Simulation summary

monoclinic In2AlGaN2As2 (Pm, no. 6) (superlattice with a 1 + 1 repeat) was studied in r²SCAN, where its mean nearest-neighbour distance of Ga equals 1.959 Å and its mean nearest-neighbour distance of Al equals 1.865 Å.